DFT results

amorphous Ga-Zn oxide (Ga:Zn = 1:1), Zn atom (neighbours O at 1.88, 1.94 and 1.94 Å; nearest metal Ga at 2.80 Å; 2.35 Å from the defect) at an O vacancy holding one H (charge 0; as H on metal; the missing O was bonded to 1 Ga and 3 Zn; nearest metals Zn at 1.7 Å, Zn at 2.0 Å, Ga at 2.2 Å, Zn at 2.3 Å and Ga at 3.3 Å) / r²SCAN (remark: a learned potential made the glass; this form is never the stable one in HSE06) / integrated s spin density within the atom's PAW sphere 0.009 electrons / p component of the local spin magnetization in the PAW sphere 0.019 electrons / d spin density integrated over the atom's PAW sphere 0.023 electrons
Ba-doped polar orthorhombic HfO2 (Pca2₁) with Ba on 3.12% of cation sites and charge-compensating vacancies on 1.56% of O sites, (001) film at +2% biaxial strain, one quasi-random Hf31BaO63 cell, lowest unconstrained path found for polarization reversal in 32 formula units / LDA (remark: not checked against measurements; the path passes a structure below both polar states; its saddle is one of uniform reversal) / ferroelectric switching barrier 27.7 meV per formula unit
Al [Fm-3m], B step (close-packed, with a triangular microfacet) on the (111) surface, unreconstructed, one layer high, from the vicinal (221) surface with terraces 8.2 Å wide, for the Al atom with 7 neighbours within 3.41 Å / GGA-PBEsol / displacement Δz from the ideal bulk site along the outward normal of the vicinal surface -0.08 Å / mean bond strain with respect to the bulk crystal -1.2 %
the reaction CH3C(C)CO* → CH3CC* + CO* on Ru(0001) / rev-vdW-DF2 (remark: this method missed its lab check) / transition-state energy relative to the adsorbed reactant 0.82 eV
clean monoclinic HfO2(-111) surface, surface Hf atom (bonded to 6 O, and to Cl of the adsorbate; 1.0 Å below the adsorbate-free surface's top heavy atom; one of 2 alike) beside intact adsorbed MoO2Cl2, coverage 0.76 per nm² / r2SCAN ΔSCF on r2SCAN+rVV10 geometries (remark: its lab check passed, but had no case like this; less sure for a transition metal in a compound) / Hf 4f7/2 chemical shift referenced to the substrate's own Hf 4f7/2 line 0.13 eV / Hf 4f7/2 XPS shift due to initial-state effects, measured from the substrate's own peak 0.10 eV / final-state contribution to the Hf 4f7/2 core-level shift relative to the substrate peak 0.03 eV
beta-Si3N4 [P63/m], Pb on Si's site, charge -2, atom: Pb with 4 N at 2.23 to 2.59 Å, part of the defect / r²SCAN / ground-state q_Bader(Pb) 1.09 e
O interstitial in amorphous In-Ga-Zn-O (In:Ga:Zn = 1:2:1), at a site where it rests at charge 0 as a peroxide ion, with O bonded to Zn at 2.00 Å, Zn at 2.03 Å, Zn at 2.14 Å, and O bonded to Ga at 2.03 Å, Fermi level at the conduction band minimum, against ½O2 / HISS (remark: a learned potential made the glass; not checked against measurements, and a related check on crystals missed; one site in one model) / energy of formation for charge state 0 0.83 eV / energy of formation for charge state -2 -2.15 eV
the Σ57 (445)[1-10] symmetric tilt grain boundary in fcc Ir / r2SCAN + Landauer transport (remark: this method missed its lab check) / area-specific resistance 0.397 fΩ m² / mean electron reflectance 43.1 % / Landauer–Büttiker conductance per unit area 1.086 ×10¹⁵ S/m²
2H-tungsten diselenide, zirconium dopant on a tungsten site / DD-RSH-CAM (remark: a lower state may be missing) / upper limit of the stable charge-state range 0.00 e
3C-silicon carbide, tin dopant on a silicon site, neutral, 1e20 defects/cm³ / PBEsol (partly with r2SCAN force constants) + T-matrix and Boltzmann transport (remark: the same calculation in r2SCAN missed its lab check; from a small supercell, whose images affect the defect strongly) / average inverse phonon lifetime due to defects at 2 THz 1.3 ns⁻¹ / average inverse phonon lifetime due to defects at 3 THz 14 ns⁻¹ / average inverse phonon lifetime due to defects at 4 THz 240 ns⁻¹ / average inverse phonon lifetime due to defects at 6 THz 120 ns⁻¹ / average inverse phonon lifetime due to defects at 8 THz 72 ns⁻¹ / average inverse phonon lifetime due to defects at 12 THz 63 ns⁻¹
a-InGaZnO4, O atom (neighbours Ga at 1.97 Å (which has 5 O), In at 2.07 Å (5 O), In at 2.08 Å (5 O)), defect-free, quenched sample 2, 1 eV broadening, energy scale calibrated to ZnO's measured peak / r2SCAN with half a core hole (remark: such values missed their lab check; a learned potential made the glass) / X-ray absorption onset E_onset at the O K edge (0.25 Mb criterion) 531.20 eV / center of gravity of the O K-edge absorption from 528 to 548 eV 538.76 eV / energy of the 1st of 5 peaks in the oxygen K-edge X-ray absorption spectrum 533.2 eV / O K-edge NEXAFS peak energy (2nd peak out of 5) 534.5 eV / photon energy at the 3rd of 5 O K-edge absorption maxima 535.7 eV / O K-edge XAS peak position (4th of 5 peaks) 541.0 eV
reaction RhO(Cp)* → Rh(Cp)* + O* on Rh(211) / harmonic transition-state theory on r2SCAN+rVV10//rev-vdW-DF2 (remark: the same calculation in rev-vdW-DF2 missed its lab check on barriers; a bond is so stretched that an adsorbate may be little more than its pieces; the barrier may be far too high, as the path may not begin at the reactant's lowest pose; the slab's lower magnetic state isn't used) / log10(k1/s⁻¹), forward step, T = 200 °C 6.6 / log10(k1/s⁻¹), forward step, T = 300 °C 7.8 / log10(k1/s⁻¹), forward step, T = 400 °C 8.6
(10-14) facet of NiCl2, reaction Ni* + SMe2(g) → Ni(SMe2)* at a top Ni atom (originally bonded to 5 Cl), 1.44 nm² cell / RPBE//r2SCAN+rVV10 (remark: not checked against measurements) / energy change on ligand uptake -0.39 eV
cubic cobalt monosilicide [P213], freestanding 0.66 nm thick membrane with (100) surface orientation, made, 12 atomic layers, both faces Co/Si-terminated and cut 0.87 Å above the next Co/Si layer, with 5.2 H atoms/nm² adsorbed in an ordered layer on the top face, 300 K, current along the more conductive in-plane <100> axis / RPBE on rescaled r2SCAN geometries (remark: not checked against measurements) / width-normalised ballistic conductance for a chemical potential shift of -0.2 eV 3.07 G₀/nm / width-normalised ballistic conductance for a chemical potential shift of -0.1 eV 2.79 G₀/nm / width-normalised ballistic conductance for a chemical potential shift of +0.1 eV 3.45 G₀/nm / width-normalised ballistic conductance for a chemical potential shift of +0.2 eV 3.43 G₀/nm
bare Mo(110), C atom (bonded to 3 H and Al) of intact adsorbed AlMe2(OiPr), coverage 0.89 per nm² / PBEsol ΔSCF on r2SCAN+rVV10 geometries (remark: its lab check passed, but had no case like this; at best metastable, as a reacted form is lower) / C 1s binding energy (referenced to the Fermi level, calibrated to one measured line) 283.54 eV
Pt(111) with adsorbed F2 and no other surface species or termination layer, coverage 0.94 per nm², reacted: split into 2 × F (on Pt), 1 F-F bond opened / vdW-DF2 (remark: the same calculation in r2SCAN+rVV10 missed its lab check) / energy of reactive adsorption from the gas phase, negative for exothermic adsorption -3.98 eV